Formula & Symmetry & System & Method & Remark & Result \\
\hline
Ag5Cu3 & C2/m & Mn substituting for Cu (12-fold site), 1 in 9 & r2SCAN & doubtful & density of states within about 0.4 eV of the Fermi energy 0.273 states/eV per atom \\
Li4Sr3Si2N6 & C2/m & neutral Li interstitial, 45-atom cell, from the pure elements & PBEsol+D3 & doubtful: it includes the strain energy of another functional's geometry & energy of formation 1.67 eV \\
ErMn$_2$Ge$_2$(100) surface & I4/mmm & 3.9 Å slab & PBEsol & - & specific surface energy 1.76 J/m2 \\
CrCo$_4$(001) surface & I4/m & 6.9 Å slab & PBEsol & doubtful & specific surface energy 3.14 J/m2 \\
Zr$_2$Ti$_2$Al$_3$ & Cmmm & - & HSE06 & - & computed electronic band gap 0.00 eV \\
Au$_3$Ag$_2$Zn$_2$ & C2/m & - & HSE06 & - & density of states within about 0.4 eV of the Fermi energy 0.213 states/eV per atom \\
Li$_2$IrBr$_6$ & P-31m & - & r2SCAN+D3(BJ) & - & C$_{13}$ 6.01 GPa; C$_{33}$ 27.18 GPa; C$_{44}$ 3.34 GPa; highest spin magnetic moment among all atomic sites 0.487 μ_B; ν$_H$ 0.317 \\
BaMgPtGe$_2$(100) surface & I-4m2 & 4.4 Å slab & HSE03 & doubtful & density of states within about 0.2 eV of the Fermi energy 0.424 states/eV per atom \\
ScZn$_2$BiO$_6$ & R3 & - & HSE06 & doubtful & computed max. energy gap near E$_F$ 3.134 eV \\
Ir$_2$CuPd & F222 & - & LDA & - & density of states within about 0.4 eV of the Fermi energy 0.928 states/eV per atom \\
ScGa3Al3N7 & R3m & Zn substituting for Ga (site 2 of 3), 16.7% Zn & r2SCAN & doubtful: the moment doesn't fit the electron count, so bands are partly filled on this k-mesh & net spin magnetic moment per cell 0.750 μ_B; highest spin magnetic moment among all atomic sites 0.347 μ_B \\
InSeO3F (001) surface & P-1 & 6.5 Å film & r2SCAN & - & E$_{vac}$ − E$_{CBM}$ 3.34 eV \\
Nb$_{14}$WPt & Cmmm & vanadium-for-Nb substitution (site 3 of 6), 1/28 substitution & HSE06 & - & density of states within about 0.4 eV of the Fermi energy 0.836 states/eV per atom \\
ScMo$_5$ & C2/m & - & MACE-MPA-0 (machine-learned potential) & - & bulk modulus K 254 GPa \\
Sc$_2$HfRu$_3$ & P-3m1 & Ni$_{\mathrm{Ru}}$ center (next to 1 Hf and 7 Sc), 1/18 substitution & PBEsol & - & density of states within about 0.4 eV of the Fermi energy 0.605 states/eV per atom \\
MoNi2Zn & P4/mmm & - & PET-OMat-S (machine-learned potential) & - & C$_{44}$ 121.7 GPa; ν$_H$ 0.304; polycrystalline longitudinal elastic wave velocity v$_l$ 5.685 km/s; transverse sound velocity v$_t$ of the polycrystalline aggregate 3.014 km/s; θ$_D$ from elastic constants 431.2 K \\
Zr5Ni4Al & P4/m & Nb substituting for Zr (4-fold site), 1 in 15 & LDA & - & density of states within about 0.4 eV of the Fermi energy 0.848 states/eV per atom \\
BaAg$_2$SiSe$_4$ & I-42m & - & PET-OMat-S (machine-learned potential) & - & formation energy per atom -0.78 eV atom⁻¹ \\
A15 V3Pt & Pm-3n & Mo substituting for V, 1 in 24 & SG4 & - & ΔE$_{sub}$ 0.51 eV \\
LaZnAl(110) surface & Pnma & 7.9 Å slab & HISS & - & density of states within about 0.2 eV of the Fermi energy 0.495 states/eV per atom \\
Mg$_4$Ag$_3$ & R-3 & Ag$_{\mathrm{Mg}}^{0}$ center (next to 6 Ag and 2 Mg), in the silver-rich limit, using a cell of 28 atoms & vdW-DF-cx & doubtful: it includes the strain energy of another functional's geometry & energy of formation -0.27 eV \\
MgZrNi2Bi2 & I-42d & (110) surface, 4.4 Å film & r2SCAN & - & specific surface energy 1.11 J/m2 \\
Mg$_2$La$_3$In & C2/m & Tl$_{\mathrm{In}}$ center, 1/4 substitution & PBEsol & - & ΔE$_{sub}$ 0.16 eV \\
Sr$_2$Nb$_2$O$_7$ & C2/m & - & PBEsol & - & bulk modulus K 83 GPa \\
Hf$_4$Ir$_3$Cu & I4/mmm & Zr$_{\mathrm{Hf}}$ center, 5% Zr-doped & HSE06 & doubtful: the cells may differ in a second way, such as a distortion that only some of them made, so their differences needn't come from the stated change & density of states within about 0.4 eV of the Fermi energy 0.359 states/eV per atom \\
CsK$_2$Cl$_3$(010) surface & Immm & 13.1 Å slab & PBEsol & - & computed min. direct gap 4.872 eV \\
andalusite (Al$_2$SiO$_5$) & - & Ga$_{\mathrm{Si}}$ center, 1/4 substitution & PBEsol+SOC & - & net spin magnetic moment per cell 0.999 μ_B; highest spin magnetic moment among all atomic sites 0.448 μ_B; largest single-atom μ$_{orb}$ (magnitude) 0.002 μ_B \\
Ir$_4$Sb$_3$AsTe$_4$ & P1 & - & MACE-MPA-0 (machine-learned potential) & - & transverse sound velocity v$_t$ of the polycrystalline aggregate 2.623 km/s; θ$_D$ from elastic constants 309.0 K \\
MgHgTe2 & I-42d & - & PET-OMAD-S (machine-learned potential) & without LO-TO splitting & maximum zone-center phonon frequency (no LO-TO splitting) 246 cm⁻¹ \\
Y$_3$Sc$_2$InN$_6$ & P4mm & Sc$_{\mathrm{Y}}^{0}$ center (site 1 of 3), 48 atoms per supercell, pure elements as reference & r2SCAN & - & energy of formation -0.33 eV \\
HfTi2Fe3IrRh2Ga3 & Cm & - & PBEsol & - & density of states within about 0.4 eV of the Fermi energy 0.306 states/eV per atom; enthalpy of mixing ΔH$_{mix}$ from the Imm2 end members HfTi$_2$Fe$_3$Rh$_3$Ga$_3$ and HfTi$_2$Fe$_3$Ir$_3$Ga$_3$ -1.305 meV per atom \\
Hg3Zn5SSe7 & Pm & - & r2SCAN & - & a-axis lattice constant 8.249 Å; b-axis lattice constant 4.101 Å; c 12.36 Å \\